[DFT (r2SCAN)] heavily doped AlSb (F-43m) with 3.12% substitution of Sb by Te ([Te] = 5.4×10²⁰ cm⁻³), periodic array of neutral dopants, at the undoped r2SCAN+rVV10 lattice, no spin-orbit coupling (remark: not checked against measurements): number of free electrons per dopant atom = 1
[LAK on r2SCAN geometries] diamond (Fd-3m) with Sb on 3.12% of the C sites (5.5×10²¹ cm⁻³), periodic array of neutral dopants, at the undoped r2SCAN lattice, no spin-orbit coupling (remark: not checked against measurements): number of free electrons per dopant atom = 1